formula & symmetry & functional & magnetic moment [μB/atom] \\
\hline
RuSi3 & Cmce & r2SCAN & 0.00 \\
NO2 & P-1 & rev-vdW-DF2 & 0.00 \\